Calculations on Cl1 Fe1 O1 (No. 59) with r2SCAN+U+rVV10 yield a modulus of elasticity in shear (isotropic) of 28.5 GPa, an aggregate Young's modulus of 70.3 GPa, a Poisson's ratio (polycrystalline average) of 0.234, an elastic stiffness constant C11 of 159 GPa, an elastic stiffness constant C12 of 54.5 GPa and an elastic stiffness constant C13 of 15.1 GPa.